Calculated properties

formula; space group; case; method; remark; specific surface energy [J m-2]
AlRhRuSi; F4̄3m; (110) surface plane, 10.4 Å slab; hybrid DFT (HSE06); doubtful: it includes the strain energy of another functional's geometry; 1.77
L12 Pd₃V; -; (111) surface plane, 11.1 Å slab; DFT (PBEsol); -; 1.86
NiO₆PtSr₂; R3̄; (112̄0) surface plane, 11.1 Å slab; PET-OMAD-S (machine-learned potential); -; 0.99
Ti2NbAl3; P-3m1; (11-20) surface, 6.8 Å film; DFT-LDA; doubtful: it includes the strain energy of another functional's geometry; 1.97
AgTi₂; I4/mmm; (100) surface plane, 4.4 Å slab; EAM (force field); -; 1.40
Mg₂SSe; Pmmn; (010) surface plane, 21.3 Å slab; DFT (PBEsol); -; 0.44
GaMoO₄; I4₁md; (110) surface plane, 9.2 Å slab; MS-PBEl; doubtful: it includes the strain energy of another functional's geometry; 0.72
ErPt; Pnma; (100) surface plane, 3.5 Å slab; DFT (PBEsol); -; 1.27
KN₃; R3̄m; (101̄0) surface plane, 10.7 Å slab; PBEsol+D3(BJ); doubtful: it includes the strain energy of another functional's geometry; 0.39
PdRu₃Si₃Zr₂; Amm2; (010) surface plane, 21.7 Å slab; DFT-LDA; doubtful: it includes the strain energy of another functional's geometry; 2.71
La6AlSb2; P-62m; (10-10) surface, 22.0 Å film; r²SCAN+D3(BJ); -; 0.95
NiTe; R3m; (112̄0) surface plane, 15.5 Å slab; optB88-vdW; doubtful: it includes the strain energy of another functional's geometry; 0.68
BGa₄NP₄; Cm; (010) surface plane, 3.6 Å slab; HSE03; doubtful: it includes the strain energy of another functional's geometry; 0.44
AlF₆NaTl₂; Fm3̄m; (110) surface plane, 8.8 Å slab; DFT-LDA; doubtful: it includes the strain energy of another functional's geometry; 0.49
IrIn2; Fm-3m; (110) surface, 11.2 Å film; DFT (PBEsol); -; 1.12
CHfN₂Nb₂; I4mm; (110) surface plane, 11.1 Å slab; DFT (PBEsol); -; 1.59
BrF₂Rb; R3̄m; (112̄0) surface plane, 6.8 Å slab; N12; doubtful: it includes the strain energy of another functional's geometry; 0.10
As₄BGa₂In; Cm; (010) surface plane, 7.8 Å slab; DFT (PBEsol); -; 0.49
O₄PtTi; I4₁md; (110) surface plane, 13.8 Å slab; BEEF-vdW; doubtful: it includes the strain energy of another functional's geometry; 1.28
TiGeO4; C2/m; (100) surface, 4.7 Å film; r²SCAN+D3(BJ); -; 1.51
VSnO4; I41md; (110) surface, 13.9 Å film; BEEF-vdW; doubtful: it includes the strain energy of another functional's geometry; 0.68
Ag₆Al; I4/mmm; (001) surface plane, 13.5 Å slab; vdW-DF3-opt2; doubtful: it includes the strain energy of another functional's geometry; 1.10
Sc₄Y; I4/mmm; (110) surface plane, 4.7 Å slab; rev-vdW-DF2; doubtful: it includes the strain energy of another functional's geometry; 1.15
Ba₂Bi; I4/mmm; (100) surface plane, 10.4 Å slab; WC; doubtful: it includes the strain energy of another functional's geometry; 0.57
CoGe₂; I4/mcm; (101) surface plane, 3.8 Å slab; DFT (PBEsol); -; 1.23
Ca2MgPd2; Immm; (100) surface, 10.8 Å film; SevenNet-0 (machine-learned potential); -; 0.75
GeMoSi; P4/nmm; (100) surface plane, 13.6 Å slab; optB88-vdW; doubtful: it includes the strain energy of another functional's geometry; 2.05
BZr₂; R3m; (112̄0) surface plane, 9.5 Å slab; vdW-DF3-opt1; doubtful: it includes the strain energy of another functional's geometry; 2.26
Ga₃InN₂Sb₂; Cm; (010) surface plane, 9.5 Å slab; r²SCAN+SOC; doubtful: it includes the strain energy of another functional's geometry; 0.28
TiV₃; Cmcm; (001) surface plane, 10.5 Å slab; vdW-DF-cx; doubtful: it includes the strain energy of another functional's geometry; 2.48
Ni₆SeSnTe; I4mm; (100) surface plane, 3.7 Å slab; HSEsol; doubtful: it includes the strain energy of another functional's geometry; 1.44
Cu₂MoNi; P4mm; (110) surface plane, 3.7 Å slab; MS-PBEl; doubtful: it includes the strain energy of another functional's geometry; 2.11